Simulation summary

## α-V<sub>2</sub>O<sub>5</sub> (Pmmn, no. 59), Sb incorporated on the vanadium sublattice, 1/8 substitution
GGA-PBEsol results
a: 3.575 Å
unit-cell parameter b: 11.62 Å
c lattice constant: 4.336 Å
average distance from the dopant site to its 5 nearest neighbors: 1.950 Å
volumetric strain based on volume per atom: 1.269 %

## HfPdSi (P-62m)
r²SCAN results
a: 6.588 Å
c lattice constant: 3.855 Å
ρ<sub>calc</sub>: 10.76 g/cm^3
nearest-neighbor distance averaged over all atoms: 2.580 Å
minimum distance between any two atoms: 2.492 Å